DFT results

1. Mo(110), with half a layer of O in threefold hollows (2×1), Cl atom (bonded to Ti, and to Mo of the surface) of intact adsorbed TiCl4, coverage 0.89 per nm²: r2SCAN+rVV10 (remark: partly dissociated, with a bond stretched by over 18%; at best metastable, as a reacted form is lower) internuclear distance of the chlorine-titanium bond 2.36 Å, chlorine–molybdenum bond distance to the surface 2.68 Å, Δz above the uppermost heavy atom of the adsorbate-free surface 1.3 Å
2. amorphous Al2O3 surface with an OH density of 7.2 nm⁻², reaction O-H* + HfI4 → O-HfI3* + HI, 1.11 nm² cell: rev-vdW-DF2//r2SCAN+rVV10 (remark: r2SCAN+rVV10 missed its lab check on barriers; a higher saddle may lie on the way; a lower path may exist; one patch of a glass that a learned potential made; other bonds change too; the slab has a lower form) ETS relative to the separated reactants -1.18 eV
3. reaction cyclo[C(CHCH3)CCCHCH]* → cyclo[C(CHCH2)CCCHCH]* + H* on Si-terminated NiSi2(111): rev-vdW-DF2 (remark: this method missed its lab check) forward barrier Ea,fwd, referenced to the adsorbed reactant 1.12 eV
4. diamond cubic silicon [Fd-3m], In_Si-Va_Si, net spin 0 μB at charge +1 and 1 μB at charge 0: DD-r2SCAN (remark: it has rearranged away from the named sites; such values missed their lab check) photoluminescence linewidth at 0 K for recombination of a conduction-band electron with the defect in charge state +1 0.06 eV, emission FWHM at 0 K for hole capture in charge state 0 0.07 eV
5. hydroxylated monoclinic HfO2(-111), with 2.3 terminal OH and 2.3 bridging OH per nm², band of the skeletal bend at W bonded to five F and two O (mixed with the Hf-F stretch of F bonded to Hf and W; the highest in wavenumber of 3 such; one mode per cell) at the reacting site after the step O-H* + WF6 → O-WF5* + HF, 1.3 nm² cell: r2SCAN+rVV10 (remark: not checked against measurements; the product may have lower forms) absolute IR intensity A per cell (E-field perpendicular to the surface) 33 km/mol
6. SiO2(101) surface in the α-cristobalite phase with a silanol number of 4.9 OH/nm² (single silanols), etch step (*O)3SiBr + H2O(g) → (*O)3Si(OH) + HBr(g) (H2O replacing Br), 1.63 nm² cell: HSE06-D3(BJ)//r2SCAN+rVV10 with a ωB97M-V cluster correction (remark: r2SCAN+rVV10 missed its lab check on barriers; a higher saddle may lie on the way) activation energy from the adsorbed state 1.00 eV, TS energy relative to isolated reactants 0.40 eV, reverse barrier height measured from the adsorbed product state 0.94 eV
7. amorphous phase of In-Ga-Zn-O with 2:1:1 cation stoichiometry, O atom (bonded to 3 In and 1 Zn; 3.80 Å from the defect) at interstitial H (charge -1; as a hydroxyl; nearest metals Ga at 2.4 Å, In at 2.5 Å, In at 2.6 Å, Zn at 2.7 Å and In at 3.0 Å): r²SCAN (remark: such values missed their lab check; a learned potential made the glass; it may ionize in a larger cell; metals trap two of the electrons, and in HSE06 such forms are almost never as stable as charge +1) NQCC C_Q for ¹⁷O -2.85 MHz, asymmetry ηQ of the quadrupole coupling tensor 0.45
8. Cu_6 on bare Ge(100)-p(2×2) featuring buckled surface dimers, no passivation, unreacted with the surface: GGA-PBEsol (remark: the same calculation in r2SCAN+rVV10 missed its lab check; an atom lies within the surface) energy of the heaped or upright form less the flat-lying form -0.16 eV
9. WO3 [P21/c], H on O's site, on the 4e site with 2 W neighbours at a mean 1.91 Å: r²SCAN dNN(H–W) at q = +1 1.90 Å, Δr(H) from the lattice site, q = +1 0.13 Å
10. gas-phase dissociation MgH(OEt)⁺ → MgH + OEt⁺ (rearranged): ωB97M-V//ωB97X-D3(BJ) (remark: not checked against measurements) reaction energy for dissociation at 0 K 1.50 eV
11. otherwise hydrogen-covered 4H-SiC(0001), reaction H(g) + CH3* → CH4(g) (abstraction by a radical) at a surface Si atom, a neighbouring Si bears H, 0.98 nm² cell: r2SCAN+rVV10 QTAIM (Bader) charge of the reacting Si atom at the transition state 2.48 e, QTAIM (Bader) charge of the reacting C atom at the transition state -0.43 e, QTAIM (Bader) charge of the reacting H atom at the transition state -0.06 e
12. bare W(110) slab, surface W atom (bonded to 10 W, and to Ru of the adsorbate; level with the adsorbate-free surface's top heavy atom; one of 4 alike) beside the adsorbed product of the step RuCp2 → Ru(C5H5)* + C5H5*, coverage 0.88 per nm²: RPBE ΔSCF on r2SCAN+rVV10 geometries (remark: its lab check passed, but had no case like this; the product may have lower forms) W 4f7/2 binding energy (referenced to the Fermi level, calibrated to one measured line) 31.20 eV, W 4f7/2 relative binding energy (substrate line set to zero) -0.19 eV
13. Ni atom dissolved interstitially in amorphous SiO2, charge -1, Fermi level at mid-gap, mean over cells' lowest sites: r²SCAN (remark: not checked against measurements; a learned potential made the glass) solution energy referenced to bulk Ni 4.58 eV, dissolution energy with respect to a free Ni atom -0.02 eV
14. reaction of H3O⁺(aq) with the SiO2 model cluster Si(OH)3-OSi(OH)3 that hydrolyzes the Si–O bond, 1 further explicit water, etchant at 1 mol/L, associative path: ωB97M-V/C-PCM//B3LYP-D4 (remark: this method missed its lab check; with so few waters the separated reactants lie too high, so the etchant seems too reactive) complexation free energy at 25 °C (reactant complex minus separated reactants) 16.1 kJ/mol, ΔGIM relative to the sum of the isolated reactants (adduct intermediate, T = 25 °C) 64.7 kJ/mol, ΔG_TS2 (Si-O breaking + H transfer, T = 25 °C, relative to the free reactants) 73.3 kJ/mol, G_rel of the product complex (25 °C, reference: infinitely separated reactants) 38.1 kJ/mol
15. amorphous phase of In-Ga-Zn-O with 1:3:2 cation stoichiometry, Ga atom (bonded to 4 O; 3.64 Å from the defect) at interstitial H (charge +1; as a hydroxyl; nearest metals Ga at 2.3 Å, Zn at 2.7 Å, In at 2.7 Å, Ga at 2.9 Å and In at 2.9 Å): LAK on r2SCAN geometries (remark: such values missed their lab check; a learned potential made the glass) ⁷¹Ga QCC (C_Q) -13.5 MHz
16. ferroelectric LiTaO3 [R3c], B on Ta's site: r²SCAN unpaired electron number in the q = +4 state 0.0, unpaired electron number in the q = +3 state 1, unpaired electron number in the q = +2 state 0.0, unpaired electron number in the q = -2 state 0.0